Simulation summary

| formula | symmetry | case | method | remark | result |
|---|---|---|---|---|---|
| Ti3RhCo4Ir4 | P2/m | - | HSE12s | doubtful: the cell isn't fully relaxed | DOS within ~0.4 eV of EF 0.294 states/eV per atom; spin polarization near EF -44.52 %; maximum local spin moment 2.401 Bohr magnetons |
| ScIn3Zn2N2 | Amm2 | - | PBEsol | - | DOS within ~0.4 eV of EF 0.301 states/eV per atom |
| NiSiP2 | P3m1 | - | HSE06 | - | DOS within ~0.4 eV of EF 0.241 states/eV per atom |
| Ba2Pt3PdGa4 | C222 | Pb_Ga (site 2 of 3), 1 in 12 | TM | - | DOS within ~0.4 eV of EF 0.519 states/eV per atom |